Simulation summary

a-SiO2 surface at a coverage of 4.1 OH/nm², band of the rock of CH3 bonded to N (the 3rd highest in wavenumber of 4 such; one mode per cell) at the reacting site before the step O-H* + O-SiMe2(NMe2)* → (O)2SiMe2* + HNMe2 (earlier: SiMe2(NMe2)2 binds at O-H and loses NMe2 as HNMe2), 1.5 nm² cell
functional: PBEsol
remark: not checked against measurements; one small patch, and a learned potential made the glass; rough, from few k-points
infrared intensity per cell, sum of the two in-plane polarizations: 1.3 km/mol

bare Si(001)-2×1, band of the bend of SiH bonded to three Si (2 modes per cell) at the reacting site after the step Ge2H6(g) → Ge2H5* + H* (at neighbouring atoms of two dimers in one row (bare Si and bare Si)), 2.4 nm² cell
functional: PBEsol
remark: not checked against measurements; the product may have lower forms; rough, from few k-points
infrared intensity per cell, sum of the two in-plane polarizations: 480 km/mol

NH2/NH-terminated β-Si3N4(0001) (6.0 NH2 nm⁻², 6.0 NH nm⁻²), band of the N-H stretch of hydrogen-bonded NH2 bonded to Hf and Si (one mode per cell) at the reacting site after the step N-H* + Hf(OMe)4 → N-Hf(OMe)3* + MeOH, 1.5 nm² cell
functional: PBEsol
remark: not checked against measurements; the product may have lower forms; rough, from few k-points
infrared intensity per cell, sum of the two in-plane polarizations: 230 km/mol

(10-10) face of AlN whose topmost Al atoms each carry one NH2 and whose topmost N atoms each carry one H, band of the antisymmetric C-H stretch of CH3 bonded to Si (6 modes per cell) at the reacting site after the step N-H* + SiMe3(NMe2) → N-SiMe3* + HNMe2, 0.9 nm² cell
functional: rev-vdW-DF2
remark: not checked against measurements; the product may have lower forms
per-cell infrared absorption intensity for light polarized normal to the surface: 20 km/mol

hydroxylated wurtzite ZnO(10-10), with 3.0 terminal OH, 3.0 bridging OH and 3.0 H2O per nm², band of the Zn-O stretch of OH bonded to Zn (mixed with the torsion of OH bonded to Zn; 4 modes per cell), 1.3 nm² cell
functional: rev-vdW-DF2
remark: not checked against measurements
per-cell infrared absorption intensity for light polarized normal to the surface: 39 km/mol

hydroxylated m-HfO2(001) with 7.6 bridging OH/nm², band of the O-H stretch of OH bonded to two Hf (one mode per cell) at the reacting site after the step O-H* + HfCl4 → O-HfCl3* + HCl, 1.1 nm² cell
functional: PBEsol
remark: not checked against measurements; the product may have lower forms; rough, from few k-points
infrared intensity per cell, sum of the two in-plane polarizations: 62 km/mol

otherwise H-covered Ge(001)-2×1, with its top layer of Si, band of the bend of SiH bonded to Cl and two Ge (the higher in wavenumber of 2 such; one mode per cell) at the reacting site before the step Cl* + H* → HCl(g) (with both atoms from the first of two neighbouring top atoms that aren't dimerised (SiH-Cl and SiH-H); each site atom also has an outer H), 2.6 nm² cell
functional: r2SCAN+rVV10
remark: not checked against measurements; this method's intensities are noisy on Si and Ge, and weak ones by twofold or more
per-cell infrared absorption intensity for light polarized normal to the surface: 20 km/mol